Calculated properties

Calculations on Li5NCl2 in #71 with DFT (PBEsol) (remark: doubtful) yield a direction-averaged hole mass m_h (harmonic mean) of 2.951 m₀.
Calculations on CsLaCdCl6 in #149 with DFT (r2SCAN) (remark: doubtful) yield a direction-averaged hole mass m_h (harmonic mean) of 6.191 m₀.
Calculations on C6H3Cl3 in #15 (biaxially strained by -2.4% in the (001) plane, cell otherwise fixed) with r²SCAN+rVV10 yield a direction-averaged hole mass m_h (harmonic mean) of 1.676 m₀, a strain energy per atom of 1.745 meV per atom and an average in-plane stress (tensile positive) of -0.903 GPa.
With DFT (r2SCAN), we obtain for ordered Cd0.5Zn0.5Se0.25Te0.75 in #38 a direction-averaged hole mass m_h (harmonic mean) of 0.216 m₀ and an energy per atom referenced to the Fmm2 atomic arrangement of 7.457 meV per atom.
Calculations on Zn2GaBiO6 in #146 with hybrid DFT (HSE06) (remark: doubtful) yield a direction-averaged hole mass m_h (harmonic mean) of 2.336 m₀.
Calculations on PbTiAs2O8 in #12 (+1.5% biaxial strain parallel to (010)) with DFT (r2SCAN) (remark: doubtful) yield a direction-averaged hole mass m_h (harmonic mean) of 1.223 m₀.
With DFT (r2SCAN), we obtain for NaLuAg2Cl6 in R3 (at 6 GPa) (remark: doubtful) a direction-averaged hole mass m_h (harmonic mean) of 2.750 m₀.
With mBJ, we obtain for ScInS3 in P2/m (remark: doubtful) a direction-averaged hole mass m_h (harmonic mean) of 1.721 m₀.
With hybrid DFT (HSE06), we obtain for CaN6 in #70 (-2.4% biaxial strain parallel to (100)) (remark: doubtful) a direction-averaged hole mass m_h (harmonic mean) of 3.504 m₀.
Calculations on Cu2CdSiSe2Te2 in #5 (under uniaxial strain of -1% in the [001] direction) with DFT (PBEsol) yield a direction-averaged hole mass m_h (harmonic mean) of 0.136 m₀, a strain energy per atom of 0.338 meV per atom and a stress along the uniaxial loading direction (positive for tension) of -0.414 GPa.
Calculations on RaVF6 in #166 with DFT (r2SCAN) (remark: doubtful) yield a direction-averaged hole mass m_h (harmonic mean) of 7.454 m₀.
With DFT-LDA, we obtain for gallium orthoniobate (GaNbO4) in #12 (under uniaxial strain of -0.75% in the [100] direction) (remark: doubtful) a direction-averaged hole mass m_h (harmonic mean) of 2.442 m₀.